DFT results

HSE gives the (010) face of CoAuK2O4 [Amm2, no. 38] (8.8 Å thick film) a maximum atom-resolved spin moment of 1.743 Bohr magnetons.
optB88-vdW predicts that the (100) surface of Mn2ZrWO8 [Cmmm] (9.7 Å film) (remark: not the ground state) has a maximum atom-resolved spin moment of 4.289 Bohr magnetons.
PBEsol+U gives the (010) face of Cr2O3 [Immm, no. 71] (3.9 Å thick film) (remark: not the ground state) a maximum atom-resolved spin moment of 2.997 Bohr magnetons.
HSE12s gives Sn2V2S5Se3 [Pm, no. 6] a maximum atom-resolved spin moment of 1.774 Bohr magnetons.
TM predicts that SnCrRbSe4 [Pm, no. 6] has a maximum atom-resolved spin moment of 2.961 Bohr magnetons.
LDA+U predicts that CuSiO3 [Pmma, no. 51] (remark: not the ground state) has a maximum atom-resolved spin moment of 0.710 Bohr magnetons.
LDA predicts that the (100) surface of LiFeCl4 [I-4] (8.4 Å film) has a maximum atom-resolved spin moment of 3.740 Bohr magnetons.
GGA-PBEsol predicts that the Sb_Ti defect in TiTl3OF5 [P1, no. 1] (1 of 4 replaced) (remark: doubtful: differences from other cells or methods may come from unequal k-meshes, smearings or other settings) has a maximum atom-resolved spin moment of 0.164 Bohr magnetons.